DFT results

r²SCAN+rVV10 predicts that initially bare Rh(111), after adsorbing 12.1 F per nm² (0.75 nm² cell) (remark: a rebuilt layer, which a real surface needn't reach; from a provisional projection; r2SCAN+rVV10's magnetism here may be an artefact) has an average F–Rh ICOHP of added F bonded to 2 Rh of -2.22 eV and an average covalent bond order ICOBI between F and Rh for newly added F bonded to 2 Rh of 0.27.